DFT results

Crystal; Space group; Case; Method; Remark; Result
HfBi2CaO6; R3; under biaxial strain of -1.2% in the (0001) plane; PBEsol; -; lowest q = 0 optical phonon frequency ν_opt (minus sign if imaginary) 78.70 1/cm
AlTi2HfB; P4/mmm; -; r2SCAN; -; lowest q = 0 optical phonon frequency ν_opt (minus sign if imaginary) 164.0 1/cm
Zn4BeSTe4; I-4; -; r2SCAN+D3(BJ); -; "lowest q = 0 optical phonon frequency ν_opt (minus sign if imaginary) 69.78 1/cm; direction-averaged optical dielectric constant 7.248; orientationally averaged refractive index in the long-wavelength limit 2.692; birefringence (n_e − n_o) 0.013"
Mg2Hg2S3Se; R3m; -2% biaxial strain in the (11-20) plane; r2SCAN; -; lowest q = 0 optical phonon frequency ν_opt (minus sign if imaginary) 18.62 1/cm
IrPtAl2; Pmmm; -; MACE-MPA-0 (machine-learned potential); -; lowest q = 0 optical phonon frequency ν_opt (minus sign if imaginary) 69.46 1/cm
AlNiPtLa; R3m; -; PBEsol; -; "lowest q = 0 optical phonon frequency ν_opt (minus sign if imaginary) 88.48 1/cm; phonon-limited in-plane resistivity ρ_ab at 300 K 14.58 μΩ·cm; phonon-limited resistivity along the c axis at 300 K 30.06 μΩ·cm; dimensionless electron–phonon coupling λ_el-ph 0.342; average distance an electron travels between collisions at 300 K 7.891 nm"
ordered Cd0.25Mg0.75S; R-3m; -; r2SCAN; -; "lowest q = 0 optical phonon frequency ν_opt (minus sign if imaginary) 82.43 1/cm; direction-averaged optical dielectric constant 5.472; orientationally averaged refractive index in the long-wavelength limit 2.339; birefringence (n_e − n_o) -0.002"
Co4NbSc; F-43m; biaxially strained by +2% in the (110) plane, cell otherwise fixed; r2SCAN; -; lowest q = 0 optical phonon frequency ν_opt (minus sign if imaginary) 78.81 1/cm
Sc3AlN; Cmmm; -; PBEsol; -; "lowest q = 0 optical phonon frequency ν_opt (minus sign if imaginary) 143.2 1/cm; dimensionless electron–phonon coupling λ_el-ph 0.243; average distance an electron travels between collisions at 300 K 5.423 nm"
LaCO3F; P-62m; shear strain of +3.6% between the [0001] and [11-20] directions; PBEsol; -; "lowest q = 0 optical phonon frequency ν_opt (minus sign if imaginary) 53.79 1/cm; direction-averaged optical dielectric constant 3.365; orientationally averaged refractive index in the long-wavelength limit 1.834"
PdMn3C; Pm-3m; -; HSE06; not the ground state; lowest q = 0 optical phonon frequency ν_opt (minus sign if imaginary) 118.6 1/cm
Dion–Jacobson layered perovskite Nb3Sr2CsO10; -; -; r2SCAN+D3(BJ)-ATM; -; "lowest q = 0 optical phonon frequency ν_opt (minus sign if imaginary) -29.01 1/cm; direction-averaged optical dielectric constant 4.289; orientationally averaged refractive index in the long-wavelength limit 2.071; birefringence (n_e − n_o) -0.133"
ordered BeCdS0.5Te1.5; Pmm2; in the Be2Hg2STe3 lattice; BLYP+D4; -; lowest q = 0 optical phonon frequency ν_opt (minus sign if imaginary) 23.17 1/cm
ordered In0.75Al0.25P0.75Sb0.25; Cm; -; SevenNet-l3i5 (machine-learned potential); -; lowest q = 0 optical phonon frequency ν_opt (minus sign if imaginary) 46.13 1/cm
LaCu2Au; P4/mmm; on the lattice of LaPd2Au; PBEsol; -; lowest q = 0 optical phonon frequency ν_opt (minus sign if imaginary) -87.32 1/cm
ordered Cd0.5Hg0.5Se0.5Te0.5; P3m1; -; r2SCAN; -; lowest q = 0 optical phonon frequency ν_opt (minus sign if imaginary) 19.56 1/cm
PoAlGaTe4; I-4; -; PET-MAD-S 1.6 (machine-learned potential); -; lowest q = 0 optical phonon frequency ν_opt (minus sign if imaginary) 62.76 1/cm
Y2ScInN4; P4/mmm; -1.5% biaxial strain in the (001) plane; r2SCAN; -; lowest q = 0 optical phonon frequency ν_opt (minus sign if imaginary) -202.8 1/cm
Sn2Pb3CdS6; Pm; at 6 GPa; SOGGA; -; lowest q = 0 optical phonon frequency ν_opt (minus sign if imaginary) 18.97 1/cm
hexagonal cadmium(II) selenide; -; biaxially strained by +2% in the (10-10) plane, cell otherwise fixed; PBEsol; -; lowest q = 0 optical phonon frequency ν_opt (minus sign if imaginary) 36.76 1/cm
SnSi6C7; I-4m2; -; r2SCAN; -; "lowest q = 0 optical phonon frequency ν_opt (minus sign if imaginary) 121.7 1/cm; average lattice thermal conductivity at 300 K 171.4 W/(m·K); in-plane (⊥ c) lattice thermal conductivity at 300 K 222.6 W/(m·K); directionally averaged lattice thermal conductivity at 300 K without isotope scattering 207.9 W/(m·K)"
CuAg3La2; Cm; -; PET-OMat-S (machine-learned potential); -; lowest q = 0 optical phonon frequency ν_opt (minus sign if imaginary) 45.54 1/cm
Ga5InP3Sb3; P3m1; biaxially strained by -3% in the (11-20) plane, cell otherwise fixed; r2SCAN; -; lowest q = 0 optical phonon frequency ν_opt (minus sign if imaginary) 23.02 1/cm
ZnAgGaPt; P4mm; -; PET-MAD-S 1.6 (machine-learned potential); -; lowest q = 0 optical phonon frequency ν_opt (minus sign if imaginary) 52.82 1/cm